r2SCAN+U shifted to the HSE06 gap predicts that Rb3BaNi2F9 (P-3m1) has an ordinary-ray index of refraction at a wavelength of 589 nm of 1.51 and an index of refraction for c-polarized light (589 nm) of 1.52. r²SCAN predicts that LaRuSbO6 (P312) has a density-of-states mass of conduction electrons of 7.9 m₀, a NC (300 K) of 5.5e+20 per cm³, an energy offset of the next same-spin conduction band of 0.17 eV, an effective mass of a hole (m*h) of 3.6 m₀, an effective hole mass for density of states calculations of 5.9 m₀ and an effective density of states in the valence band at 300 K of 3.6e+20 per cm³. r²SCAN predicts that MgZrAg2 (P4/mmm) has an interband contribution to ε2 at 0.5 eV of 44, an interband contribution to ε2 at 0.75 eV of 39, an interband contribution to ε2 at 1 eV of 30, an interband contribution to ε2 at 1.25 eV of 16, an interband contribution to ε2 at 1.5 eV of 9.2 and an interband contribution to ε2 at 2 eV of 7.5. r2SCAN+rVV10 predicts that MgHg2Cl6 (P-1) has an average Bader volume of Mg of 5.7 Å3, an average Bader volume of Hg of 20.6 Å3 and an average Bader volume of Cl of 29.4 Å3. r²SCAN predicts that Sr2Au4AlGe3 (P-4m2) has a volume-normalized absorption cross section of a small nanosphere in water (400–700 nm) of 22 μm²/μm³ and a volume-normalized absorption cross section of a small nanosphere in water (700–1350 nm) of 6.5 μm²/μm³. r2SCAN + SOC gives RaCa6O(PO4)4 (R-3m) a spin splitting ΔEVB of 0.00 meV, a coefficient α of the SOC-induced valence-band spin splitting of 0.00 eV Å, a magnitude of the conduction-band spin splitting of 0.00 meV and a k-linear conduction-band spin-splitting coefficient of 0.00 eV Å. r²SCAN gives Y2PdAu (P21/m) a volume-normalized absorption cross section of a small nanosphere in water (400–700 nm) of 27 μm²/μm³ and a volume-normalized absorption cross section of a small nanosphere in water (700–1350 nm) of 6.2 μm²/μm³. r²SCAN gives ordered AuIn0.75Ga0.25 (P2/c) an Au 5d projected DOS at the Fermi level (states/eV per Au atom) of 0.069, an In 5s projected DOS at the Fermi level (states/eV per In atom) of 0.12, an In 5p projected DOS at the Fermi level (states/eV per In atom) of 0.34, a Ga 4s projected DOS at the Fermi level (states/eV per Ga atom) of 0.12 and a Ga 4p projected DOS at the Fermi level (states/eV per Ga atom) of 0.32.